First-principles data

Formula & Space group & System & Theory & Remark & Result \\
\hline
wurtzite BeO & P63mc & interstitial Be & hybrid DFT (HSE06) & further charges may be stable & zero-phonon line (ZPL) for hole capture at q = +1 6.37 eV; Franck–Condon shift for hole capture at charge +1 2.24 eV; mean phonon energy ħω for hole capture at q = +1 103 meV; lower bound on the HR factor for hole capture at charge +1 21.7; classical NMP hole-capture barrier (initial charge state +1) 1.91 eV; luminescence peak if a centre of charge +1 captures a hole radiatively 4.14 eV \\
C$_{12}$H$_{16}$CaK$_{2}$N$_{12}$O$_{16}$ & C2/m & antisite N on the O sublattice, site 8j at 0.2 0.15 0.68 & r²SCAN+rVV10 with HSE06 band edges & - & ZPL of the conduction-band-to-defect transition (initial charge state 0) 3.90 eV; reorganization energy for electron capture by the q = 0 defect 1.94 eV; average vibrational quantum for electron capture by a centre of charge 0 127 meV; lower bound on the Huang–Rhys factor S for electron capture in charge state 0 15.4; classical barrier for nonradiative electron capture in the 0 charge state 0.49 eV; luminescence peak if a centre of charge 0 captures an electron radiatively 1.95 eV \\